When the recoil ejection of O from the surface of pristine monoclinic ZrO$_2$(-111) (kick along the outward normal to the O atom, which has 3 O-Zr bonds to the surface and lies 0.45 Å below the highest atom, 1.33 nm² cell at 0 K) is calculated with r2SCAN, the mean length of its O-Zr bonds to the surface (before the kick) is 2.16 Å, the QTAIM charge of the kicked O atom prior to the kick is -1.32 e and the average QTAIM charge of the Zr atoms directly bonded to it before the impulse is 2.63 e.